Calculated properties

crystal	symmetry	case	method	result
trigonal Ba<sub>5</sub>V<sub>5</sub>O<sub>14</sub>	P-3m1, no. 164	-	r2SCAN+D3(BJ)-ATM	maximum atom-resolved spin moment 1.759 μB
V6RhGa	Pm-3	neutral Rh vacancy, 32-atom cell, from the pure elements	r2SCAN	E<sub>f</sub> 4.76 eV